Sc3InN4 [P4/nmm] / r²SCAN / net spin moment: 0.00 μB per atom
CaNbV2N5 [Cmcm] / r²SCAN / ρ_calc: 5.31 g/cm3 / energy relative to competing phases: 82 meV atom⁻¹ / E_coh: 5.81 eV per atom / density of states at the Fermi level: 0.32 per eV per atom
hexagonal Rb2ThIrO6 [P6_3mc, #186] / r²SCAN / ΔH_f: -2.04 eV per atom
monoclinic KMnMoO4F [C2/c, #15] / r²SCAN / rigidity modulus: 19 GPa / Young's modulus E: 51 GPa
SrCoN [Pbcm], double counting: following, bands: r2scan, kelvin: 600 / r2SCAN+DMFT at 600 K, paramagnetic / paramagnetic DMFT band gap: 0.0 eV / largest screened local moment along one axis from paramagnetic DMFT: 0.35 μ_B / largest DMFT instantaneous on-site magnetic moment (z component): 1.46 μ_B
TiTaBi2 [P21/m] / r2SCAN+rVV10 / net spin moment: 0.00 μB per atom
MnZn2 [P6/mmm] / r²SCAN / volume: 14.3 Å3/atom
TiTa2O7 [Pnma] / r2SCAN+rVV10 / ρ_calc: 7.60 g/cm3 / energy relative to competing phases: 24 meV atom⁻¹ / E_coh: 7.34 eV per atom
LiI [P63mc], (20-21) surface / r²SCAN / surface energy γ: 0.20 J/m2
Nb2MoO6 [P2/c] / r2SCAN+U / ρ_calc: 5.84 g/cm3 / energy relative to competing phases: 72 meV atom⁻¹
monoclinic Hf4S5 [Cm, #8], spin polarisation off / r2SCAN+rVV10 / volume: 18.4 Å3/atom
orthorhombic K2MgSiO4 [C222_1, #20] / r²SCAN / net spin moment: 0.00 μB per atom
LiCaNdF6 [P3], (20-21) surface / r²SCAN / surface energy γ: 0.77 J/m2
YSc2Bi2Te [P63/mmc] / r²SCAN / volume: 28.2 Å3/atom
Ag2NbO3 [P-3] / r²SCAN / volume: 14.4 Å3/atom
cubic Sc4Si3 [I-43d, #220] / r²SCAN / ρ_calc: 3.19 g/cm3 / E_coh: 5.07 eV per atom / density of states at the Fermi level: 0.13 per eV per atom